DFT results

r²SCAN predicts that N on O's site in amorphous InGaZnO4 (cooled at 270 K/ps) (charge -1, as a nitride ion, with N bonded to Ga at 1.82 Å, Zn at 1.93 Å, In at 2.08 Å, In at 2.14 Å) (remark: a learned potential made the glass) has a highest harmonic vibrational frequency of the defect atoms (host fixed) of 757 cm-1 and an AIM charge q(N) of that atom of -1.54 e.